Calculated properties

We ran r2SCAN on tetragonal NiPdRh8Ti6 (I4/mmm, #139) and found that its energy of mixing from Ti3Rh4Pd and Ti3Rh4Ni in the P4/mmm structure is -2.899 meV/atom.